We ran DFT (r2SCAN) on cubic Ga$_2$Ca$_3$Si$_3$O$_{12}$ (Ia$\bar{3}$d, #230) (T/K = 600) and found that its percent of heat-carrying phonon scattering due to four-phonon processes is 6 and its percentage of lattice thermal conductivity from wave-like tunnelling is 31.
When hexagonal SrSO$_4$ (strontium sulphate) (P6$_4$22, #181) (T/K = 600) is calculated with DFT (r2SCAN), the percent of heat-carrying phonon scattering due to four-phonon processes is 16 and the percentage of lattice thermal conductivity from wave-like tunnelling is 23.
When monoclinic Y$_3$VO$_8$H$_3$ (P2$_1$/m, #11) (T/K = 300) is calculated with r²SCAN+U, the percent of heat-carrying phonon scattering due to four-phonon processes is 7 and the percentage of lattice thermal conductivity from wave-like tunnelling is 13.
We ran DFT (r2SCAN) on tetragonal Ag$_6$SiO$_8$S (I4$_1$/amd, #141) (T/K = 300) and found that its percent of heat-carrying phonon scattering due to four-phonon processes is 14.
When monoclinic BaSeO$_4$ (barium selenate) (P2$_1$/c, #14) (T/K = 300) is calculated with DFT (r2SCAN), the percent of heat-carrying phonon scattering due to four-phonon processes is 11 and the percentage of lattice thermal conductivity from wave-like tunnelling is 17.
When orthorhombic CaCsP$_3$O$_9$ (Pnma, #62) (T/K = 300) is calculated with DFT (r2SCAN), the percent of heat-carrying phonon scattering due to four-phonon processes is 7 and the percentage of lattice thermal conductivity from wave-like tunnelling is 34.